Computed values

When Rh substituting for Co in CoPdP (P4/nmm) (1 in 8) is calculated with DFT (PBEsol), the density of states within about 0.4 eV of the Fermi level is 0.281 states/eV per atom.
When a neutral Hf vacancy (V_Hf) in Hf2CSi (P63/mmc, No. 194) (32-atom simulation cell) is calculated with DFT (r2SCAN), the density of states within about 0.4 eV of the Fermi level is 0.291 states/eV per atom.
We ran r2SCAN+rVV10 on Pb on the Al site (Pb_Al) (8-fold site) in MnIr2Al3 (P4/mmm, No. 123) (substitution level 1/12) and found that its density of states within about 0.4 eV of the Fermi level is 0.298 states/eV per atom, its spin polarisation near the Fermi level is -26.93 %, its net spin moment of the cell is 11.27 μB and its largest spin moment on one atom is 3.093 μB.
When a neutral Cu interstitial in Ca2Pt7CuP3 (I-4m2) (26-atom cell) is calculated with DFT (r2SCAN), the density of states within about 0.4 eV of the Fermi level is 0.389 states/eV per atom.
We ran DFT (PBEsol) on Mo on the Ta site (Mo_Ta) (site 3 of 3) in VTa3NbC5 (R3m, No. 160) (16.7% Mo-doped) and found that its density of states within about 0.4 eV of the Fermi level is 0.404 states/eV per atom.
When Ag4Zn2Ga5 (C2/m, No. 12) is calculated with BEEF-vdW, the density of states within about 0.4 eV of the Fermi level is 0.311 states/eV per atom.
When neutral interstitial Ge (Ge_i) in Sr2Rh3PdGe4 (P-4m2, No. 115) (30-atom simulation cell) is calculated with DFT (PBEsol), the density of states within about 0.4 eV of the Fermi level is 0.519 states/eV per atom.
When a neutral Ni vacancy in NiCu2Si (I-4m2) (32-atom cell) is calculated with hybrid DFT (HSE06), the density of states within about 0.4 eV of the Fermi level is 0.285 states/eV per atom.
We ran DFT (r2SCAN) on Ag4CuNiAl2Te8 (C2, No. 5) and found that its density of states within about 0.4 eV of the Fermi level is 0.577 states/eV per atom.
We ran optB88-vdW on Mg2Rh3Si (Cmmm) and found that its density of states within about 0.4 eV of the Fermi level is 0.240 states/eV per atom.
We ran hybrid DFT (HSE06) on Sc3Ti2TaN6 (C2/m, No. 12) and found that its density of states within about 0.4 eV of the Fermi level is 0.258 states/eV per atom.
When Ge on the Pt site (Ge_Pt) in CoPt3 (Pm-3m, No. 221) (substitution level 1/24) is calculated with DFT (r2SCAN), the density of states within about 0.4 eV of the Fermi level is 0.727 states/eV per atom, the spin polarisation near the Fermi level is -20.58 %, the net spin moment of the cell is 22.85 μB and the largest spin moment on one atom is 2.288 μB.
We ran r2SCAN-L on a neutral Si vacancy (V_Si) (next to 3 Al and 6 Y) in YAlSi (P31m, No. 157) (27-atom simulation cell) and found that its density of states within about 0.4 eV of the Fermi level is 0.516 states/eV per atom.
When spinel FeRh2S4 is calculated with optB88-vdW, the density of states within about 0.4 eV of the Fermi level is 0.654 states/eV per atom.
We ran AM05 on a neutral In vacancy (V_In) in Hf9In2Al (P4/mmm, No. 123) (24-atom simulation cell) and found that its density of states within about 0.4 eV of the Fermi level is 0.919 states/eV per atom.
We ran DFT (r2SCAN) on a neutral Sn vacancy (next to 1 Ni, 4 Pd and 4 Sn) in Pd3NiSn6 (P21/c) (40-atom cell) and found that its density of states within about 0.4 eV of the Fermi level is 0.418 states/eV per atom.